First-principles data

SevenNet-0 (machine-learned potential) gives the (001) surface of LiInSi₂O₆ clinopyroxene (10.1 Å film) a surface energy σ of 1.15 J/m2.